Calculated properties

When the gas-phase dissociative ionization e⁻ + EtNH2 → C2H5 + NH2⁺ + 2 e⁻ (parent molecule: ethylamine) is calculated with PBE0-D3(BJ)//ωB97X-D3(BJ), the thermodynamic energy threshold E_thr at 0 K is 14.58 eV.
When an O atom (bonded to 2 Ga and 1 Zn; 2.75 Å from the defect) at an O vacancy (charge +2; the missing O was bonded to 1 In, 1 Ga and 1 Zn; nearest metals In at 2.3 Å, Zn at 2.5 Å, Ga at 2.7 Å, In at 3.4 Å and In at 3.5 Å) in amorphous 1:1:4 indium-gallium-zinc oxide is calculated with HSE06 on r2SCAN geometries (remark: such values missed their lab check; a learned potential made the glass), the electric quadrupole coupling constant C_Q of the O-17 nucleus is -4.58 MHz.
When SiH2Cl2 adsorbed on bare Ge(100) in the p(2×2) buckled-dimer reconstruction (A = 1.28 nm², P = 10 Pa) is calculated with transition-state theory on rev-vdW-DF2//r2SCAN+rVV10 (remark: this method missed its lab check on desorption), the log10 of the equilibrium site occupancy (fraction of sites) by the intact molecule at 250 °C, neglecting reactions is -8.7.
When the aqueous conversion of [WO3(OH)]⁻ (tetrahedral, singlet) to [WO2(OH)3(H2O)]⁻ (octahedral, singlet) (balanced with H2O(l)) is calculated with LC-ωPBE-D3(BJ)/SMD//B3LYP-D4 with no outer waters (remark: not checked against measurements), the standard Gibbs energy change at 25 °C is 34.2 kJ mol⁻¹.
When perovskite CaTiO₃:Al,Nb (1 Al_Ti + 1 Nb_Ti per 8 f.u.) (lowest arrangement found, stress-free, space group P-1, pseudocubic axes a ≤ b ≤ c, single domain at 0 K and fixed strain) is calculated with LDA (remark: the same calculation in r2SCAN+rVV10 missed its lab check; functionals disagree over twofold along one direction; r2SCAN+rVV10 overestimates undoped CaTiO3's permittivity), the mean zero-frequency dielectric permittivity ε(0) is 119, the static dielectric tensor component εaa is 111, the static permittivity εb is 122 and the c-axis static dielectric constant is 125.
We ran harmonic transition-state theory on rev-vdW-DF2 on CH₃NH* dissociation into CH₃* + NH* on the nitrogen-terminated (101̄1) surface of ε-TaN (remark: this method missed its lab check on barriers) and found that its 200 °C forward rate constant, log10(k/s⁻¹) is 0.1, its 300 °C forward rate constant, log10(k/s⁻¹) is 2.4, its 400 °C forward rate constant, log10(k/s⁻¹) is 4.0 and its log10 of the reverse reaction rate per site in s⁻¹ at unit coverages and 300 °C is -7.5.
When the etch step (*N)2(*NH)Zr(NH2) + HCl(g) → (*N)2(*NH)ZrCl + NH3(g) (HCl replacing NH2; Zr in place of the reacting Si atom; the site also has a dative bond to *NH) on β-phase Si₃N₄ (0001) surface functionalized with NH₂ at 6.0 groups/nm² and NH at 6.0 groups/nm² (supercell cross-section 1.50 nm²) is calculated with HSE06-D3(BJ)//r2SCAN+rVV10 with a ωB97M-V cluster correction (remark: not checked against measurements), the ΔE (separated reactants → separated products) is -1.48 eV, the ΔE_rxn from isolated reactants to adsorbed products (before desorption) is -1.89 eV and the desorption energy E_des of the volatile product is 0.41 eV.
When interstitial H near the interface of Al2O3 on As-terminated In0.5Ga0.5As(001) (9.2 Å into the In0.5Ga0.5As from interface 1, the upper As-terminated (001) face of In0.5Ga0.5As against Al2O3, bonded to 1 As + 1 In at charge +1, bonded to 1 Ga at charge -1) is calculated with HSE06 (remark: one site in one model; one charge is only metastable; its depth differs with its charge; this method missed its lab check; includes rebonding), the mass-weighted displacement ΔQ between charge states +1 and -1 is 12.1 amu^½ Å.